DFT results

r²SCAN run on CaFe2As2 (space group I4/mmm, No. 139) finished: density = 5.39 g/cm³, cohesive energy = 4.01 eV/atom, states at Fermi level = 0.11 per eV per atom
r²SCAN run on Na2BaP2 (space group I4/mmm, No. 139) finished: density = 3.29 g/cm³, energy above competing phases = 18 meV/atom, cohesive energy = 2.97 eV/atom
r²SCAN run on Na2PtH4 (space group I4/mmm, No. 139) finished: density = 4.53 g/cm³, energy above competing phases = -31 meV/atom, cohesive energy = 2.90 eV/atom
r²SCAN run on In4Nb2O7 (space group P-3m1, No. 164) finished: density = 4.39 g/cm³, energy above competing phases = 173 meV/atom, cohesive energy = 5.15 eV/atom
r²SCAN run on InBF4 (space group P213, No. 198) finished: density = 3.30 g/cm³, energy above competing phases = 18 meV/atom, cohesive energy = 4.73 eV/atom
r²SCAN run on CsYMgTe3 (space group Cmcm, No. 63) finished: density = 4.53 g/cm³, energy above competing phases = -10 meV/atom, cohesive energy = 3.70 eV/atom
r²SCAN run on LiZnI5 (space group Cm, No. 8) finished: density = 3.83 g/cm³, cohesive energy = 1.99 eV/atom
r²SCAN run on Sc3Hf3OsSb2 (space group P-62m, No. 189) finished: density = 9.23 g/cm³, energy above competing phases = 86 meV/atom, cohesive energy = 5.58 eV/atom, states at Fermi level = 1.09 per eV per atom
r2SCAN+rVV10 run on Cs2AgBiBr6 (space group I4/m) finished: density = 4.99 g/cm³, energy above competing phases = -5 meV/atom, cohesive energy = 2.92 eV/atom
r2SCAN+rVV10 run on YCl3 (space group C2/m) finished: density = 2.71 g/cm³, energy above competing phases = 20 meV/atom, cohesive energy = 4.75 eV/atom [experiment: density = 2.67 g/cm³, cohesive energy = 4.64 eV per atom (heats of formation)]
r²SCAN run on MgBeSiO4 (space group I-4, No. 82) finished: density = 2.92 g/cm³, energy above competing phases = 54 meV/atom, cohesive energy = 6.07 eV/atom
r2SCAN+rVV10 run on Sr4OI6 (space group P63mc, No. 186) finished: density = 4.90 g/cm³, energy above competing phases = -27 meV/atom, cohesive energy = 3.95 eV/atom [experiment: density = 4.79 g/cm³ (hexagonal, directly measured density)]
r2SCAN+rVV10 run on LiCrTiS4 (space group P2/m) finished: density = 3.18 g/cm³, energy above competing phases = 0 meV/atom, cohesive energy = 4.62 eV/atom
r2SCAN+rVV10 run on PbHBr (space group P4/nmm, No. 129) finished: density = 7.63 g/cm³, energy above competing phases = 154 meV/atom, cohesive energy = 2.68 eV/atom
r2SCAN+rVV10 run on KLiBe2F6 (space group P1) finished: density = 2.35 g/cm³, cohesive energy = 4.93 eV/atom
optB86b-vdW run on Zr2HCl4 (space group Pm, No. 6) finished: density = 4.07 g/cm³, energy above competing phases = 72 meV/atom, states at Fermi level = 0.29 per eV per atom